Task: estimate the DFT-PBE result for Y3ScO6 in Cm.
Answer: mean bond length between the Sc site and its 7 nearest neighbours 2.355 Å